formula, symmetry, method, elastic stiffness c44 [GPa], ν_VRH, isotropic aggregate VP [km s⁻¹], transverse sound velocity vt of the polycrystalline aggregate [km s⁻¹], θD from elastic constants [K]
rhombohedral Nb2Ru3Co, R-3m, MACE-MPA-0 (machine-learned potential), 46.23, 0.397, 5.439, 2.245, 308.3